We ran r2SCAN+rVV10 on hexagonal LaNdCl6 (space group P-6) (remark: 4f levels left out) and found that its E above hull is 2 meV per atom and its crystallographic density Dx is 4.00 g cm⁻³. We ran r2SCAN meta-GGA on Hf9Mo4As (space group P63/mmc) and found that its Hf 5d partial density of states at the Fermi level per eV per Hf atom is 0.49, its Mo 4d partial density of states at the Fermi level per eV per Mo atom is 0.51, its As 4s partial density of states at the Fermi level per eV per As atom is 0.009 and its As 4p partial density of states at the Fermi level per eV per As atom is 0.056.